{"compound": "diffusion of the pair of substitutional Al and a vacancy on Ti sites along the Σ5 (001) twist grain boundary in rock-salt TiN", "method": "r2SCAN", "remark": "not checked against measurements", "segregation energy from the same defect in bulk TiN (negative if bound) [eV]": -1.18}